Computed values

P4/mmm TiAl(110) on F-43m ZnSe(100)
functional: r2SCAN+rVV10
shortest interatomic distance across the interface: 2.64 Å
dipole potential step across the interface: -0.252 eV

W(111) (Im-3m) on top of cubic TiW(111) [bcc (111)], lattice match 2
functional: r2SCAN+rVV10
ideal work of separation: 8.00 J m-2
shortest interatomic distance across the interface: 2.73 Å
work function of W minus that of TiW: -0.216 eV

ScZr2Ti2Os5 (P4/mmm)
functional: r2SCAN
ρ: 13.10 g/cm3
decomposition energy (negative if stable): 38 meV per atom
cohesive energy per atom: 7.14 eV atom⁻¹
DOS at EF: 0.23 per eV per atom

P42/mnm CrO2(100) on Fm-3m ScB12(110)
functional: r2SCAN+rVV10
ideal work of separation: 4.22 J m-2
shortest interatomic distance across the interface: 1.36 Å
work function of CrO2 minus that of ScB12: 0.989 eV

junction between InAs and AlAs1−xSbx (x = 0.75), pseudomorphic on InP(001)
functional: HSE06+SOC
band offset CBM(AlAs0.25Sb0.75) − CBM(InAs): 1.05 eV
band offset VBM(InAs) − VBM(AlAs0.25Sb0.75): -0.109 eV
calculated band gap Eg of InAs: 0.319 eV
calculated band gap Eg of AlAs0.25Sb0.75: 1.26 eV

Tl2Hg4Zn3Sn3O16 (P2)
functional: r2SCAN
mean atomic volume: 13.7 Å3/atom

junction between In0.5625Al0.1875Ga0.25As and GaAs1−xSbx (x = 0.125), pseudomorphic on InP(001)
functional: HSE06+SOC
band offset CBM(GaAs0.875Sb0.125) − CBM(In0.5625Al0.1875Ga0.25As): 0.0310 eV
band offset VBM(In0.5625Al0.1875Ga0.25As) − VBM(GaAs0.875Sb0.125): -0.344 eV
calculated band gap Eg of In0.5625Al0.1875Ga0.25As: 0.882 eV
calculated band gap Eg of GaAs0.875Sb0.125: 0.569 eV

hexagonal Hf(10-10) on top of cubic BAs(110)
functional: r2SCAN+rVV10
remark: this method failed a lab check: work of separation
ideal work of separation: 2.91 J m-2

orthorhombic CuSe2(010) on a rhombohedral InF3(10-14) substrate, lattice match 2
functional: r2SCAN+rVV10 with HSE06 band edges
remark: this method failed a lab check: a barrier's change between two metals on one substrate
ΦBn: 1.75 eV
ΦBp: 4.69 eV

NiAs/AlGaAs2(110) metal-semiconductor junction
functional: r2SCAN
interface energy per unit area: 1.02 J m-2

cubic LiCl(100) on top of cubic Y2O3(110), lattice match 2
functional: r2SCAN+rVV10
ideal work of separation: 1.05 J m-2
shortest interatomic distance across the interface: 1.86 Å
dipole potential step across the interface: 1.65 eV

Hf2ReAl (P4/mmm)
functional: r2SCAN
mean atomic volume: 18.0 Å3/atom